HSE06-D3(BJ)//r2SCAN+rVV10 gives the reaction CH3* + H* → CH4(g) (recombinative desorption) at two bonded surface atoms (In-CH3 and As-H) on InAs (110) surface, otherwise clean (surface supercell of 1.57 nm²) (remark: not checked against measurements) an energy of reaction to the separated products of -0.37 eV, an energy of reaction to the adsorbed products (desorption not included) of -0.62 eV and an E_des (product) of 0.24 eV.

optB88-vdW//rev-vdW-DF2 gives CH3CH2I* → CH2CH2I* + H* on Mo(110) precovered with 2.9 (CH3)3CN/nm² (A = 1.75 nm²) (remark: the same calculation in rev-vdW-DF2 missed its lab check on clean surfaces' barriers; the barrier may be too high, as the path starts above the reactants' lowest state; the path may rise further; only an estimate, as no saddle converged; further bonds break past the saddle) a forward barrier Ea,fwd, referenced to the adsorbed reactant of 0.82 eV.

r2SCAN ΔSCF predicts that an O atom (neighbours Ga at 1.86 Å (which has 4 O), Ga at 1.90 Å (4 O), Zn at 2.05 Å (4 O), Zn at 2.10 Å (4 O)) in amorphous 1:3:6 indium-gallium-zinc oxide (sample 8, generated by quenching, no defect introduced) (remark: not checked against measurements; a learned potential made the glass) has a core-electron binding energy shift ΔCEBE of O 1s from the O mean in the defect-free film of 1.30 eV.

DFT (r2SCAN) gives interstitial H in amorphous In-Ti-O with an In/Ti atomic ratio of 5/1 (charge +1, H bonded to an O whose In neighbours lie at 2.11, 2.17, 2.28 Å, next O at 1.54 Å from the H) (remark: a learned potential made the glass; this method's wavenumbers just missed their lab check) a calculated harmonic O-H stretch frequency of 2844 cm-1, a d(O–H) of 1.008 Å and a QTAIM charge of H of 0.63 e.

ωB97M-V//r2SCAN+rVV10 with a CCSD(T) cluster correction predicts that the etch step (*O)2SiF2 + HF(g) + H2O(g) → (*O)SiF3 + *OH + H2O(g) (HF breaking the Si-O back bond, with H2O as the proton's relay; once the site has reacted with 1 HF) on hydroxylated (101) surface of α-cristobalite SiO2 with 4.9 single silanol groups nm⁻² (cell area 1.63 nm²) (remark: r2SCAN+rVV10 missed its lab check on barriers; the saddle may be that of another motion) has an intrinsic activation energy (relative to the adsorbed reactant) of 0.96 eV, a transition-state energy relative to the separated reactants of -0.13 eV and a barrier for the reverse step, starting from the adsorbed products of 0.76 eV.

hybrid DFT (HSE06) predicts that Cu at a substitutional site (CuGe) in diamond-cubic Ge (Fd-3m) (S = 1/2 center of roughly Cs symmetry in charge state 0, lattice constants from experiment) (remark: probably depends on the cell's size; sensitive to the k-mesh) has a N↑ − N↓ summed over all Cu atoms of 0.14 electrons and a N↑ − N↓ summed over all Ge atoms of 0.86 electrons.

DFT (r2SCAN) predicts that an O atom (bonded to 2 In and 1 Zn; 3.91 Å from the defect) at an O vacancy with one H 3.9 Å away (charge +1; as H on metal; the missing O was bonded to 1 In and 3 Zn; the metals nearest to the vacant site are Zn at 2.0 Å, Zn at 2.1 Å, Zn at 2.4 Å, In at 2.5 Å and In at 3.0 Å) in amorphous 3:1:1 indium-gallium-zinc oxide (remark: such values missed their lab check; a learned potential made the glass) has a C_Q(¹⁷O) of 4.83 MHz and an asymmetry parameter η of the electric field gradient tensor of 0.59.

DD-PBE0 on r2SCAN geometries gives an Ir atom dissolved interstitially in amorphous Zr2Al2O7 (net charge +1, mean of the cells) (remark: not checked against measurements; a learned potential made the glass; a lower path may be missing) a ΔE‡ for 10 Å migration from the lowest-energy site of 3.94 eV.

r2SCAN with half a core hole gives an O atom (neighbours Ga at 1.84 Å (which has 4 O), Zn at 1.92 Å (5 O), Zn at 2.02 Å (4 O), Zn at 2.18 Å (4 O)) in amorphous Ga-Zn oxide (Ga:Zn = 2:1) (defect-free, quenched sample 6, 1 eV broadening, energy scale calibrated to ZnO's measured peak) (remark: such values missed their lab check; a learned potential made the glass) an O K-edge XANES onset energy at σ = 0.25 Mb of 532.35 eV, an O K-edge XAS centroid (528–548 eV) of 539.35 eV, an O K-edge NEXAFS peak position (1st of 4) of 534.6 eV, an E_peak (O K-edge XAS, 2nd of 4 peaks) of 538.4 eV, an E_peak (O K-edge absorption, peak 3 of 4) of 541.9 eV and an energy of the 4th of 4 peaks in the oxygen K-edge X-ray absorption spectrum of 545.0 eV.

hybrid DFT (HSE06) predicts that an O vacancy near the interface of Al2O3 on As-terminated GaAs(001) (2.2 Å into the amorphous Al2O3 from interface 1, the upper As-terminated (001) face of GaAs against Al2O3, at a site bonded to 4 Al, Fermi level at the VBM of GaAs, against O2 molecules) (remark: one site in one model; a nearby site is lower; a lower state of another sort isn't counted; includes a wider rearrangement of the stack; not converged with the cell's size; a lower structure may be missing; not checked against measurements) has a formation energy of the +2 charge state of 5.51 eV.

optB88-vdW//rev-vdW-DF2 predicts that CH3CHCH2N(CH3)CH3 adsorbed on Al/Cu-terminated θ-CuAl2(101) (remark: the same calculation in rev-vdW-DF2 missed its lab check) has a formation energy referenced to gas-phase CH4, NH3 and H2 of 3.23 eV.

r2SCAN+rVV10 predicts that the band of the antisymmetric Hf-O stretch of O bonded to three Hf (the 3rd highest in wavenumber of 3 such; one mode per cell) at the reacting site before the step O-H* + (O)2HfCl2* → (O)3HfCl* + HCl (earlier: HfCl4 binds at O-H and loses Cl as HCl, then the grafted group loses Cl as HCl to another O-H; one surface proton had also moved) on hydroxylated m-HfO2(001) with 7.6 bridging OH/nm² (simulation cell of 1.1 nm²) (remark: such values missed their lab check in r2SCAN+rVV10; less sure, as it couples to atoms that were held) has a harmonic vibrational wavenumber ν̃ of 599 cm-1 and a harmonic frequency with H replaced by D of 610 cm-1.